Calculated properties

| crystal | symmetry | theory | wavelength (dip in reflectance) [nm] | reflectance (dip in reflectance) [%] |
|---|---|---|---|---|
| YPtAl6 | P4/mmm | DFT-r2SCAN | 480 | 56 |
| MgPt5Ga | P4/mmm | DFT-r2SCAN | 540 | 56 |
| Ti7WN8 | Fm-3m | DFT-r2SCAN | 400 | 16 |
| Mg2CuIn | I4/mmm | DFT-r2SCAN | 670 | 77 |
| KIrCl6 | F-43m | r²SCAN+rVV10 | 670 | 5 |
| TiTa3Al2C2 | P3m1 | DFT-r2SCAN | 520 | 42 |
| CaAgSi | P-6m2 | DFT-r2SCAN | 500 | 47 |
| BaPdCu5P2 | P4/mmm | DFT-r2SCAN | 410 | 37 |
| La3Au4Al4 | Immm | DFT-r2SCAN | 550 | 47 |
| MnFe6Co | R-3m | DFT-r2SCAN | 440 | 49 |
| Ca3Cu2Sn2P4 | P-3m1 | r²SCAN+rVV10 | 400 | 44 |
| L21 ScCu2Al | - | DFT-r2SCAN | 420 | 32 |
| Sn2AsTe | R-3m | r²SCAN+rVV10 | 520 | 69 |
| ZrTa3N6 | P21/m | DFT-r2SCAN | 700 | 27 |
| Y5Cu2Sb | I4/mcm | DFT-r2SCAN | 410 | 31 |
| La4OsRhCl2 | P2/m | r²SCAN+rVV10 | 560 | 34 |
| Mg8Ni2Ir | C2/m | DFT-r2SCAN | 550 | 56 |
| La2AuZn | Pmma | DFT-r2SCAN | 700 | 57 |
| Zr4CN3 | Pm-3m | DFT-r2SCAN | 450 | 11 |
| LaHg3 | P63/mmc | DFT-r2SCAN | 490 | 42 |
| CaRhCu4 | F-43m | DFT-r2SCAN | 560 | 57 |
| Sc2PtZn | Fm-3m | DFT-r2SCAN | 520 | 24 |
| Ti2Co2Au | P4/mbm | DFT-r2SCAN | 570 | 53 |
| BaMgAgAl | R3m | DFT-r2SCAN | 480 | 38 |
| Ba2AgGaN | P21/m | r²SCAN+rVV10 | 530 | 27 |
| Sc4SnSbO | Cmcm | DFT-r2SCAN | 650 | 38 |
| LaNiGe2 | Cmcm | DFT-r2SCAN | 440 | 42 |
| La2PdAu3 | Pmm2 | DFT-r2SCAN | 550 | 35 |
| Pd3ZnIn2 | P4/mmm | DFT-r2SCAN | 500 | 33 |
| ordered Na0.5Li1.5Ge | Pnma | DFT-r2SCAN | 450 | 22 |
| Sr2Al2Ge2P | C2/m | DFT-r2SCAN | 560 | 39 |
| TaCoGa2 | P4/mmm | DFT-r2SCAN | 400 | 42 |